r2SCAN+rVV10 + harmonic transition-state theory on rescaled r2SCAN geometries and vibrations run on Ni2Si (dinickel silicide) (space group Pnma), argon hopping between interstitial positions, Ar at rest in a Si site, the Si pushed out, direction of fastest permeation [010], 1 bar Ar, dilute limit assumed, no compound formed (remark: not checked against measurements; the whole cell distorts with the interstitial, so it may depend much on the cell's size; the small cell strains the interstitial, raising its energy; the small cell strains the saddle, raising its energy; one hop wasn't confirmed by a DFT saddle, so a barrier may be higher; a lower path may have been missed; reaching this path from the most stable site may cost more) finished: log10 of the permeability in atoms/(m s) (100 °C) = -147.2, log10 of the permeability in atoms/(m s) (400 °C) = -74.9, log10 of the permeability in atoms/(m s) (800 °C) = -41.4
binary-encounter-Bethe (BEB) theory on G0W0 levels//ωB97X-D3(BJ) run on gaseous AsCl2(SH), name: dichloro(sulfanyl)arsine (remark: not checked against measurements) finished: total electron-impact ionization cross section at 12 eV = 0.557 Å², total electron-impact ionization cross section at 15 eV = 2.66 Å², total electron-impact ionization cross section at 20 eV = 6.42 Å², total electron-impact ionization cross section at 30 eV = 11.2 Å², total electron-impact ionization cross section at 50 eV = 14.6 Å², total electron-impact ionization cross section at 70 eV = 14.9 Å²
r2SCAN on HSE06 geometries run on GaN (gallium nitride), interstitial rhodium atom, charge 0, spin 1/2, about C1 symmetry, nucleus: Ga with 3 N at 1.87 to 2.23 Å and 1 Rh at 2.21 Å, 2.21 Å from the atom with the most spin (remark: the isotropic part lacks core polarization; in a test radical the isotropic part was over 25% off the all-electron value) finished: isotropic ⁶⁹Ga hyperfine coupling a = 65.6 MHz, axial ⁶⁹Ga hyperfine coupling b (A∥ = a + 2b) = 3.84 MHz
PBEsol on rescaled r2SCAN geometries run on MoSi2 (space group I4/mmm), free-standing 1.19 nm thick (101) film, 12 atomic layers, both faces Si-terminated and cut 0.99 Å above the next Mo layer, with 7.4 O atoms/nm² adsorbed in an ordered layer on the top face (remark: this method missed its lab check on elements' work functions) finished: work function (mean of the top and bottom faces) = 5.72 eV
rev-vdW-DF2 on r2SCAN+rVV10 geometries run on a-SiCN:H with 21 at.% H (modeled as Si46N32C26H28), reaction Si-C + H2 → Si-H + H-C of one molecule with one Si-C bond, for cleavage of one typical Si–C bond of length 1.96 Å, Si center bound to 3 N and 1 C, departing C bound to 4 Si, angles at C of 111°, 122° and 127° to the bond (remark: barely checked against measurements; the glass is a bond-switching model; other bonds change too; this glass's gap and easiest reactions may be those of defects; probably about 0.2 eV too low, to judge by coupled cluster on molecules) finished: transition-state energy (relative to the free gas and the empty glass) = 2.55 eV, activation barrier (from the molecule's lowest state beside the bond) = 2.40 eV
HSE06 on r2SCAN geometries run on BN in the cubic F-43m structure with 3.12% of the B atoms replaced by C (2.7×10²¹ cm⁻³), periodic dopant array, charge state q = 0, cell fixed to the undoped r2SCAN lattice, local symmetry 3m, no SOC (remark: not checked against measurements; the valence band edge is ill-defined) finished: calculated mean energy of the majority-spin C p level in the gap (above the valence band edge) = 3.56 eV, calculated bottom of the majority-spin C p level in the gap (above the valence band edge) = 3.48 eV, calculated top of the majority-spin C p level in the gap (above the valence band edge) = 3.67 eV, filling of the majority-spin C p level in the gap = 100 %, share on C of the majority-spin C p level in the gap = 46 %
RPBE on rescaled r2SCAN geometries run on Mo (molybdenum) (space group Im-3m), B_i-H_i defect pair, pair at 3.88 Å in a cell of 108 lattice sites, no bridging host atoms, 6 Mo in the first shell of B, 4 in that of H (remark: not checked against measurements) finished: binding energy (positive if they attract) = 0.065 eV
DD-PBE0 on HSE06 geometries run on monoclinic HfO2 (space group P21/c), C on O's site next to W on Hf's site, charge -2, spin 1, on the O site with 4 Hf at a mean 2.20 Å, about C1 symmetry, nucleus: W with 1 C at 2.04 Å and 6 O at 2.07 to 2.23 Å, part of the defect and with the most spin finished: net spin on the atom (in its Voronoi cell) = 1.382 electrons
DFT (r2SCAN) run on In-Ga-Zn oxide (amorphous, 1:3:6 metal atomic ratio), O atom (bonded to 1 Ga and 3 Zn; 3.80 Å from the defect) at an O vacancy (charge +2; the missing O was bonded to 1 Ga and 3 Zn; nearest metals Ga at 2.0 Å, Zn at 2.1 Å, Zn at 2.7 Å, Zn at 2.8 Å and Ga at 3.4 Å) (remark: such values missed their lab check; a learned potential made the glass; the sign means little, as η is near 1) finished: quadrupole coupling C_Q of ¹⁷O = 1.29 MHz, field-gradient asymmetry η = 0.96
ωB97M-V//ωB97X-D3(BJ) run on gas-phase formation of RuHF4 and SiF(CH3)3 from RuF5 and SiH(CH3)3 via ligand exchange (remark: not checked against measurements) finished: activation enthalpy at 298 K (from separated reactants, quartet path) = -101.8 kJ/mol
rev-vdW-DF2 run on reaction Ni(tmeda)Cl2* → Ni(tmeda)Cl* + Cl* on Al-terminated NiAl(100), tmeda: tetramethylethylenediamine (remark: it probably has a faster way to split) finished: Ni-Cl distance in the transition state (breaking bond) = 3.23 Å, magnitude of the transition state's imaginary frequency (rigid slab) = 57 cm-1, net Bader charge on the adsorbate in the transition state = -2.48 e, zero-point correction to the forward barrier = -0.01 eV
HSE06 on r2SCAN geometries run on amorphous Ga-Zn-O with Ga:Zn = 1:1, Ga atom (bonded to 4 O; 3.67 Å from the defect) at an O vacancy (charge 0; the missing O was bonded to 1 Ga and 2 Zn; nearest metals Ga at 1.4 Å, Zn at 1.5 Å, Zn at 1.8 Å, Ga at 3.3 Å and Ga at 3.4 Å) (remark: such values missed their lab check; a learned potential made the glass) finished: quadrupole coupling C_Q of ⁷¹Ga = -13.4 MHz
rev-vdW-DF2 run on α-quartz SiO2(10-10) (7.6 vicinal silanols nm⁻²), band of the Si-O stretch of OH bonded to Si (mixed with the motion of the slab's own bonds; the highest in wavenumber of 3 such; one mode per cell) at the reacting site after the step O-H* + HfCl4 → O-HfCl3* + HCl, in-plane cell area of 1.3 nm² (remark: not checked against measurements; the product may have lower forms) finished: infrared intensity (per cell, field normal to the surface) = 73 km/mol
ωB97X-D3(BJ) run on insertion ReCl5(g) + SiF2(g) → Re(SiClF2)Cl4(g) finished: Re-Cl distance (reacting bond in the first reactant) = 2.29 Å, Re-Cl Mayer bond order (reacting bond in the first reactant) = 1.04, Hirshfeld charge on the Re in the first reactant = 0.46 e
DFT (r2SCAN) run on Si (space group Fd-3m), Be on Si's site at the perfect screw dislocation, Burgers vector 1/2⟨110⟩, line along ⟨110⟩, core structure: glide set, reconstructed with a double period, one defect per 15.4 Å of line (remark: not checked against measurements) finished: transition level above the bulk valence band (0/-1, at the core) = 0.30 eV, transition level above the bulk valence band (-1/-2, at the core) = 0.54 eV, transition level above the bulk valence band (0/-1, in the bulk) = 0.10 eV, transition level above the bulk valence band (-1/-2, in the bulk) = 0.29 eV
r2SCAN+rVV10 run on polar Pca2₁ ZrO2 with cation-site fractions of 6.25% Ge and 6.25% Sn, stress-free, one SQS (Zr28Ge2Sn2O64), homogeneous switching, polar layers become spacers and spacers become polar (remark: not checked against measurements) finished: switching barrier = 8.1 meV per formula unit, energy of the reversed state relative to the start, with the dopants left in place = -5.6 meV per formula unit, spontaneous polarization (half the charge switched along c) = 37.1 μC/cm²
transition-state theory on RPBE with PBEsol's prefactor run on lone Co adatom on stepped Pd(111) at the B step (triangular microfacet) (remark: the same calculation in r2SCAN+rVV10 missed its lab check on barriers; the adatom is metastable, as it's lower once it enters or rearranges the surface; the slab's magnetism may be an artefact) finished: rate per path of hopping along the step's foot (25 °C) = 9.1e+07 s⁻¹, rate per path of hopping along the step's foot (100 °C) = 6.8e+08 s⁻¹, rate per path of hopping along the step's foot (250 °C) = 6.7e+09 s⁻¹, rate per path of hopping along the step's foot (400 °C) = 2.4e+10 s⁻¹
HSE06+rVV10 on r2SCAN+rVV10 geometries run on Cd adatom on a free-standing 1H-MoTe2 monolayer containing a single top-layer Te vacancy (remark: the same calculation in r2SCAN+rVV10 missed its lab check) finished: binding energy (at its deepest site, against the free atom, positive if bound) = 1.91 eV, energy relative to the free atom (at the transition state for passing through) = 1.42 eV, energy relative to an adatom on the pristine sheet (at its deepest site) = -1.63 eV, energy relative to an adatom on the pristine sheet (at the transition state for passing through) = 1.70 eV
r2SCAN-D4/SMD//B3LYP-D4 run on splitting of the silicon model compound Si(SiH3)(OH)2-SiH3 at the Si-Si bond by the F⁻ anion in water, 2 additional explicit water molecules, 1 M etchant, associative mechanism (remark: this method missed its lab check) finished: Gibbs energy of the product complex relative to the separated reactants (25 °C) = -92.8 kJ/mol
rev-vdW-DF2 run on AlI3 adsorbed on the mixed aluminum/iridium-terminated (110) face of IrAl already covered with 2.9 PF3 species per square nanometer, in-plane cell area 1.02 nm² (remark: an adsorbed state may be short-lived) finished: shortest bond from adsorbate Al to surface Ir = 2.40 Å, shortest bond from adsorbate I to surface Ir = 2.79 Å, shortest bond from adsorbate I to surface Al = 3.18 Å, longest Al-I bond length within the adsorbate = 2.84 Å
harmonic transition-state theory on RPBE//rev-vdW-DF2 run on the reaction SiH3CH3* → SiH2CH3* + H* on Si-terminated C54-TiSi2(111) precovered with 4.4 CH3CH(CH3)O per nm², 1.36 nm² cell (remark: the layer has a lower arrangement that the search missed; the saddle has no imaginary mode on a rigid slab; the surface itself rearranges; counts from the reactant's rearranged layer; the top may be too high, as its layer is in a higher form than the reactant's; the search may have missed a lower arrangement of the layer; may be too fast, as any rise to the separated fragments isn't counted; a reactant or product has no intact minimum) finished: log10 of the reaction probability per collision from the gas (300 °C, if the layer doesn't block it) = -24.9
r2SCAN+rVV10 run on cobalt (0001) surface, bare before adsorption, with 4.8 × 10¹⁴ Cl atoms/cm² adsorbed, surface area of 0.63 nm² per cell finished: mean Bader charge (added Cl bonded to 3 Co, in an hcp hollow) = -0.55 e, mean Cl-Co bond length (added Cl bonded to 3 Co, in an hcp hollow) = 2.343 Å
harmonic transition-state theory on optB88-vdW//rev-vdW-DF2 run on cyclo[CH(SiCl2)CHCHCHCH]_ads → cyclo[CH(SiCl)CHCHCHCH]_ads + Cl_ads at the Si/Ti-terminated Ti5Si3(0001) surface (remark: the same calculation in rev-vdW-DF2 missed its lab check on barriers; the program warned about an electronic state; the path may rise further; only an estimate, as no saddle converged) finished: log10 of the backward rate constant in s⁻¹ (300 °C, per site at unit coverages) = 4.2
DFT (LDA) run on α-In2Se3-prototype In2Te3 bilayer (top layer fourfold side up, bottom layer fourfold side down) sliding from AbBcA BaCcB to AbBcA CbAaC, atomic planes listed from the bottom, A/B/C for anions and a/b/c for cations (remark: not checked against measurements; a layer's own planes slip at some shifts, so it may keep its form only by symmetry) finished: lattice constant (fixed at the lone layer's) = 4.264 Å, change in the electrostatic potential step (vacuum above minus below) = -159.2 mV, switchable 2D polarization (half the magnitude of the change in the vertical dipole per area) = 0.705 pC/m, peak interlayer shear stress = 513 MPa